PBE0 predicts that HfSn₂SiO₈ (P-1) has a theoretical band gap of 4.72 eV.
LDA predicts that a (010)-oriented AgBiO₂ surface (C2/m) (7.1 Å film) has a theoretical band gap of 1.66 eV.
LDA predicts that the (11-20) surface of CdZnS2 (R3m) (4.0 Å film) has a theoretical band gap of 2.43 eV.
PBE gives the (100) surface of HfGeO4 (Cmmm) (9.8 Å film) a theoretical band gap of 0.61 eV.
PBEsol predicts that the (11-20) surface of ScInAl2N4 (P3m1) (8.3 Å film) has a theoretical band gap of 1.44 eV.
HSE03 gives a (010)-oriented ordered Sc₀.₈Al₀.₂N surface (Immm) (6.7 Å film) a theoretical band gap of 1.34 eV.
HSE06 gives spinel CdAl₂O₄ a theoretical band gap of 4.48 eV.
HSE06 gives a (010)-oriented ordered Sc₀.₅In₀.₅N surface (C2/m) (8.1 Å film) a theoretical band gap of 0.59 eV.
PBEsol predicts that Fe₄AlGeO₈ (F-43m) has a theoretical band gap of 0.00 eV.
PBE predicts that HfSnO4 (C2/m) has a theoretical band gap of 2.56 eV.
HSE06@PBE predicts that Pb₆S₅Se (C2/m) has a theoretical band gap of 0.56 eV.
PBE predicts that a (110)-oriented Ti₂ZnSi surface (Pmmm) (4.5 Å film) has a theoretical band gap of 0.00 eV.